DFT results

1. Sc5GeTe4 (I4/m): r2SCAN+rVV10 total magnetic moment per atom 0.0 μB per atom
2. Cu2InGaTe4 (I-4): HSE06 total magnetic moment per atom 0.0 μB per atom
3. Nb2CH (P3m1): r²SCAN total magnetic moment per atom 0.0 μB per atom
4. Bi4O7 (P-1): r2SCAN+rVV10 total magnetic moment per atom 0.0 μB per atom
5. Cr2SiO4 (Fddd): r2SCAN+U total magnetic moment per atom 0.0 μB per atom
6. MnIrO4 (Cmmm): r²SCAN total magnetic moment per atom 0.3 μB per atom
7. Na7Cd5 (C2/m): r2SCAN+rVV10 total magnetic moment per atom 0.0 μB per atom
8. MgPt3O6 (Cmmm): r²SCAN total magnetic moment per atom 0.0 μB per atom